According to derived from HSE06, and from the study of doping limits (r2SCAN, against HSE06's band edges), monoclinic K3BP2 (space group C2/c) has an energy difference between the n-type and p-type doping limits of 2.48 eV.

According to derived from HSE06, and from the study of doping limits (r2SCAN, against HSE06's band edges), tetragonal calcium metasilicate perovskite (space group I4/mcm) has an energy difference between the n-type and p-type doping limits of 3.35 eV.